First-principles data

| formula | symmetry | case | theory | remark | result |
|---|---|---|---|---|---|
| TaNbRu4 | P-3m1 | - | r2SCAN+rVV10 | - | density of states within about 0.4 eV of the Fermi level 0.955 states/eV per atom |
| MoReS4 | P21/m | - | r2SCAN+D3(BJ) | - | density of states within about 0.4 eV of the Fermi level 0.270 states/eV per atom |
| La4Sn3 | R-3 | lattice parameters set to La4Zn3 values | DFT-HSE06 | - | density of states within about 0.4 eV of the Fermi level 0.515 states/eV per atom |
| Co3Pt4Cu5 | P3m1 | lattice parameters set to Co3Ag4Cu5 values | HSE12s | doubtful: the cell isn't fully relaxed | density of states within about 0.4 eV of the Fermi level 0.363 states/eV per atom; spin polarisation near the Fermi level -21.42 %; largest spin moment on one atom 2.578 μB |
| CrAg4 | P-1 | on the lattice of CrPt4 | DFT-PBEsol | - | density of states within about 0.4 eV of the Fermi level 0.457 states/eV per atom; largest spin moment on one atom 3.471 μB |
| Rh4PtNi | Pm | - | DFT-r2SCAN | - | density of states within about 0.4 eV of the Fermi level 1.272 states/eV per atom; spin polarisation near the Fermi level -9.22 %; largest spin moment on one atom 1.087 μB |
| Ag2ZnAlTe4 | C2 | - | DFT-r2SCAN | - | density of states within about 0.4 eV of the Fermi level 0.516 states/eV per atom |
| HfNb3Si2C6 | P3m1 | lattice parameters set to HfTi3Si2C6 values | DFT-r2SCAN | - | density of states within about 0.4 eV of the Fermi level 0.346 states/eV per atom |
| In3S4 | Fd-3m | - | HSE12s | - | density of states within about 0.4 eV of the Fermi level 0.298 states/eV per atom |
| ordered ZrTe1.25S0.75 | Cm | - | r2SCAN+rVV10 | doubtful: the average over energy may be far from the value at the Fermi level itself, and can even change the other way | density of states within about 0.4 eV of the Fermi level 0.179 states/eV per atom |
| Hf3Nb3Ru4Ir2 | P4/mmm | - | HSEsol | - | density of states within about 0.4 eV of the Fermi level 0.706 states/eV per atom |
| CoPdAu2In | P3m1 | under uniaxial strain of -2% in the [0001] direction | DFT-PBEsol | - | density of states within about 0.4 eV of the Fermi level 0.939 states/eV per atom; largest spin moment on one atom 1.878 μB; energy relative to the unstrained cell 4.126 meV/atom; uniaxial stress, positive in tension -3.826 GPa |